[hybrid DFT (HSE06)] monoclinic Hg4 Pb1 S3 Se2 (C2/m, No. 12), at the lattice parameters of PbCd4S3Se2: mean density of states in a window of roughly ±0.2 eV centred on E_F = 0.059 states/eV per atom
[DFT-LDA] hexagonal C1 N4 Nb3 Ta2 (P-6m2, No. 187): mean density of states in a window of roughly ±0.2 eV centred on E_F = 0.296 states/eV per atom
[WC] IrO2 (P42/mnm): mean density of states in a window of roughly ±0.2 eV centred on E_F = 0.477 states/eV per atom
[r2SCAN+SOC] tetragonal Au1 Ca1 Ge1 Zn2 (I4mm, No. 107): mean density of states in a window of roughly ±0.2 eV centred on E_F = 0.304 states/eV per atom
[DFT (PBEsol)] SrPtSn2Si (I4mm): mean density of states in a window of roughly ±0.2 eV centred on E_F = 0.278 states/eV per atom
[HISS] tetragonal Co1 Ni1 Pt4 (P4/mmm, No. 123), uniaxial [100] strain of +2.25%: mean density of states in a window of roughly ±0.2 eV centred on E_F = 0.315 states/eV per atom, spin polarisation near the Fermi level = -13.61 %, largest atomic spin magnetic moment = 2.516 μ_B, elastic strain energy = 6.761 meV atom⁻¹, uniaxial stress σ (positive in tension) = 6.673 GPa
[DFT-LDA] cubic Ag1 Sc2 Sn1 (Fm-3m, No. 225): mean density of states in a window of roughly ±0.2 eV centred on E_F = 1.124 states/eV per atom, average band velocity magnitude at E_F = 1.835 10⁵ m/s
[DFT-LDA] hexagonal Ta1 Ti5 (P-62m, No. 189): mean density of states in a window of roughly ±0.2 eV centred on E_F = 1.570 states/eV per atom
[DFT (r2SCAN)] tetragonal Ag1 Pt1 Ti4 (P4/mmm, No. 123): mean density of states in a window of roughly ±0.2 eV centred on E_F = 0.541 states/eV per atom
[DFT-LDA] cubic Ga1 Pd2 Y1 (Fm-3m, No. 225): mean density of states in a window of roughly ±0.2 eV centred on E_F = 0.492 states/eV per atom, average band velocity magnitude at E_F = 6.675 10⁵ m/s
[rSCAN] orthorhombic Si3 Sn1 (Pmma, No. 51), uniaxial [001] strain of -2%: mean density of states in a window of roughly ±0.2 eV centred on E_F = 0.092 states/eV per atom
[OFR2] ZrNi5As (P4/mmm): mean density of states in a window of roughly ±0.2 eV centred on E_F = 0.477 states/eV per atom